Calculated properties

The O atom (of those within 4 Å) whose 1s level changes most at an O vacancy (charge +2) in amorphous InGaZnO4 of low density (5.53 g/cm³) was studied in r²SCAN (remark: such values missed their lab check; a learned potential made the glass; some sites include a lasting rearrangement of the glass), where its size of the quadrupole coupling C_Q of ¹⁷O (mean over 32 sites) equals 4.24 MHz, its size of the quadrupole coupling C_Q of ¹⁷O (lowest of 32 sites) equals 1.73 MHz, its size of the quadrupole coupling C_Q of ¹⁷O (highest of 32 sites) equals 6.96 MHz, its scatter (1σ) of the size of the quadrupole coupling C_Q of ¹⁷O (over 32 sites) equals 1.51 MHz, its size of the quadrupole coupling C_Q of ¹⁷O (mean over the 5 sites where it's bonded to 2 In and 1 Ga) equals 5.62 MHz and its size of the quadrupole coupling C_Q of ¹⁷O (mean over the 3 sites where it's bonded to 2 In, 1 Ga and 1 Zn) equals 3.87 MHz.